Calculated properties

Crystal  Symmetry  Functional  Result
ScPd$_{2}$Au$_{2}$  C2/m  r2SCAN  mean Bader charge (Sc) 1.71 e; mean Bader charge (Pd) -0.35 e; mean Bader charge (Au) -0.51 e
Tl$_{2}$Zn$_{3}$RhF$_{12}$  C2/m  r2SCAN  mean Bader charge (Tl) 0.90 e; mean Bader charge (Zn) 1.54 e; mean Bader charge (Rh) 2.01 e; mean Bader charge (F) -0.70 e
Y$_{3}$RuGa$_{3}$Sn$_{2}$  P-62m  r2SCAN  mean Bader charge (Y) 1.61 e; mean Bader charge (Ru) -1.28 e; mean Bader charge (Ga) -0.20 e; mean Bader charge (Sn) -1.48 e
MnPd$_{4}$Ag  Pmmm  r2SCAN  mean Bader charge (Mn) 0.89 e; mean Bader charge (Pd) -0.26 e; mean Bader charge (Ag) 0.13 e
ScInO$_{3}$  P6$_{3}$/mmc  r2SCAN  mean Bader charge (Sc) 2.07 e; mean Bader charge (In) 1.96 e; mean Bader charge (O) -1.34 e
Pd$_{3}$PtAu  P2$_{1}$/c  r2SCAN  mean Bader charge (Pd) 0.09 e; mean Bader charge (Pt) -0.16 e; mean Bader charge (Au) -0.10 e
Ca2MgIr3Si4  P-4m2  r2SCAN  mean Bader charge (Ca) 1.41 e; mean Bader charge (Mg) 1.58 e; mean Bader charge (Ir) -2.13 e; mean Bader charge (Si) 0.50 e
CuNi$_{2}$Se$_{4}$  Fd-3m  r2SCAN  mean Bader charge (Cu) 0.45 e; mean Bader charge (Ni) 0.57 e; mean Bader charge (Se) -0.40 e
AgAuZn  P-6m2  r2SCAN  mean Bader charge (Ag) 0.08 e; mean Bader charge (Au) -0.51 e; mean Bader charge (Zn) 0.43 e
Ba$_{5}$In$_{2}$Al$_{2}$IrO$_{13}$Cl  P6$_{3}$/mmc  r2SCAN  mean Bader charge (Ba) 1.61 e; mean Bader charge (In) 1.94 e; mean Bader charge (Al) 2.56 e; mean Bader charge (Ir) 1.91 e; mean Bader charge (O) -1.40 e; mean Bader charge (Cl) -0.81 e
Rb2Pb2S3  C2/c  r²SCAN+rVV10  mean Bader charge (Rb) 0.80 e; mean Bader charge (Pb) 0.84 e; mean Bader charge (S) -1.09 e
NaBeInF4  P21/m  r²SCAN+rVV10  mean Bader charge (Na) 0.90 e; mean Bader charge (Be) 1.78 e; mean Bader charge (In) 0.91 e; mean Bader charge (F) -0.90 e
SrBiO$_{2}$Br  Cmcm  r2SCAN  mean Bader charge (Sr) 1.63 e; mean Bader charge (Bi) 1.80 e; mean Bader charge (O) -1.31 e; mean Bader charge (Br) -0.81 e
Ti2CrCo  Fm-3m  r2SCAN  mean Bader charge (Ti) 1.11 e; mean Bader charge (Cr) -0.71 e; mean Bader charge (Co) -1.52 e
VW$_{5}$Cr$_{4}$  P4/mmm  r2SCAN  mean Bader charge (V) 0.76 e; mean Bader charge (W) -0.35 e; mean Bader charge (Cr) 0.24 e
TlBe$_{2}$PuF$_{8}$  P-1  r²SCAN+U  mean Bader charge (Tl) 0.92 e; mean Bader charge (Be) 1.78 e; mean Bader charge (Pu) 2.38 e; mean Bader charge (F) -0.86 e